Simulation summary

ZrLaAs in P4/nmm, (001) surface by r²SCAN -> surface formation energy 0.68 J m⁻²
WAl3 in C2/m, (010) surface by r²SCAN -> surface formation energy 1.21 J m⁻²
Lu2ReAl3 in P63/mmc, (10-10) surface by r²SCAN -> surface formation energy 1.49 J m⁻²
Al₂Ca₂₇Sr₁₃P₂₈ in P3, (0001) surface by r²SCAN -> surface formation energy 0.56 J m⁻²